{"compound": "Nb3Rh7(100) surface", "space_group": "C2/m", "system": "20.6 Å film", "method": "DFT-LDA", "remark": "doubtful: it includes the strain energy of another functional's geometry", "surface energy [J/m2]": 2.75}
{"compound": "Ti4NbGa3(100) surface", "space_group": "I4/mmm", "system": "4.4 Å film", "method": "r2SCAN meta-GGA", "surface energy [J/m2]": 1.77}
{"compound": "SrPt2CuSi2", "space_group": "P-3m1", "system": "(10-10) surface, 14.4 Å film", "method": "HSE06 hybrid DFT", "remark": "doubtful: it includes the strain energy of another functional's geometry", "surface energy [J/m2]": 1.64}
{"compound": "Ta2Nb2CN3(11-20) surface", "space_group": "P-3m1", "system": "4.6 Å film", "method": "PET-OMAD-S (machine-learned potential)", "surface energy [J/m2]": 2.60}
{"compound": "MgSc3Ru2(110) surface", "space_group": "P4/mmm", "system": "6.8 Å film", "method": "DFT (PBEsol)", "surface energy [J/m2]": 1.72}
{"compound": "Cu3Ge", "space_group": "P63/mmc", "system": "(10-10) surface, 13.6 Å film", "method": "DFT (PBEsol)", "surface energy [J/m2]": 1.21}
{"compound": "lithium metagallate(110) surface", "space_group": "I-42d", "system": "7.9 Å film", "method": "r2SCAN meta-GGA", "surface energy [J/m2]": 1.44}
{"compound": "Na2ScO6I", "space_group": "R-3", "system": "(11-20) surface, 8.2 Å film", "method": "r2SCAN meta-GGA", "surface energy [J/m2]": 1.53}
{"compound": "NiCu2Zn3", "space_group": "P-3m1", "system": "(10-10) surface, 10.6 Å film", "method": "r²SCAN+rVV10", "surface energy [J/m2]": 1.90}
{"compound": "BaCa2Mg(110) surface", "space_group": "P4/mmm", "system": "11.1 Å film", "method": "HSE06 hybrid DFT", "remark": "doubtful: it includes the strain energy of another functional's geometry", "surface energy [J/m2]": 0.40}
{"compound": "BaAgSbSe3(010) surface", "space_group": "P21/m", "system": "6.3 Å film", "method": "r2SCAN meta-GGA", "surface energy [J/m2]": 0.47}
{"compound": "SrAl2Ge2O8", "space_group": "P-3", "system": "(11-20) surface, 8.0 Å film", "method": "r²SCAN+D3(BJ)-ATM", "surface energy [J/m2]": 1.52}
{"compound": "Ir4RhAl5(110) surface", "space_group": "P4/mmm", "system": "4.2 Å film", "method": "DFT-LDA", "remark": "doubtful: it includes the strain energy of another functional's geometry", "surface energy [J/m2]": 2.72}
{"compound": "HfPtGe(10-10) surface", "space_group": "P-62m", "system": "5.8 Å film", "method": "HISS", "remark": "doubtful: it includes the strain energy of another functional's geometry", "surface energy [J/m2]": 2.42}
{"compound": "BaSrCrO4(110) surface", "space_group": "P21/m", "system": "8.0 Å film", "method": "SevenNet-0 (machine-learned potential)", "surface energy [J/m2]": 0.48}
{"compound": "YbHgSn(11-20) surface", "space_group": "P63mc", "system": "4.8 Å film", "method": "DFT (PBEsol)", "surface energy [J/m2]": 0.89}
{"compound": "Ni5Ga2Si(100) surface", "space_group": "I4/mmm", "system": "3.6 Å film", "method": "r²SCAN+rVV10", "remark": "doubtful: it includes the strain energy of another functional's geometry", "surface energy [J/m2]": 2.03}
{"compound": "Cu2SiSeTe2(010) surface", "space_group": "Cmc21", "system": "3.5 Å film", "method": "WC", "remark": "doubtful: it includes the strain energy of another functional's geometry", "surface energy [J/m2]": 0.36}
{"compound": "CdZn4Te5(100) surface", "space_group": "I-4", "system": "9.7 Å film", "method": "HSE06 hybrid DFT", "surface energy [J/m2]": 0.53}
{"compound": "Ca3SnSe4(110) surface", "space_group": "P4/mmm", "system": "14.7 Å film", "method": "r²SCAN+SOC", "surface energy [J/m2]": 0.39}
{"compound": "Cu2GeSSe2(100) surface", "space_group": "Cmc21", "system": "5.8 Å film", "method": "HSEsol+SOC", "remark": "doubtful: it includes the strain energy of another functional's geometry", "surface energy [J/m2]": 0.24}
{"compound": "Sr3SSe2", "space_group": "Immm", "system": "(010) surface, 12.3 Å film", "method": "r2SCAN meta-GGA", "surface energy [J/m2]": 0.42}
{"compound": "HfZrVN3(010) surface", "space_group": "Imm2", "system": "8.9 Å film", "method": "r2SCAN meta-GGA", "surface energy [J/m2]": 1.60}
{"compound": "Pb2Sn2SSe3", "space_group": "P4mm", "system": "(110) surface, 14.9 Å film", "method": "DFT (PBEsol)", "surface energy [J/m2]": 0.25}